Simulation summary

r2SCAN gives an O atom (bonded to 2 In, 1 Ga and 1 Zn; 2.85 Å from the defect) at an O vacancy holding two H (charge +2; as one H on metal and a hydroxyl; the missing O was bonded to 2 In, 1 Ga and 1 Zn; nearest metals Zn at 2.0 Å, Ga at 2.1 Å, In at 2.6 Å, In at 2.7 Å and Ga at 3.3 Å) in amorphous InGaZnO4 of low density (4.75 g/cm³) (remark: such values missed their lab check; a learned potential made the glass) a ¹⁷O quadrupolar coupling constant C_Q of 2.83 MHz and an asymmetry η_Q of the quadrupole coupling tensor of 0.52.